At the ωB97X-D3(BJ) level, the gas-phase abstraction Ga(C2H5)3 + OH → Ga(CH3CH)(C2H5)2 + H2O shows a Hirshfeld charge of Ga in the first product of 0.46 e, a new O–H bond length in the second product of 0.96 angstrom, a MBO of the newly formed O–H bond in product 2 of 1.00 and a partial atomic charge of oxygen in the second product (Hirshfeld method) of -0.33 e.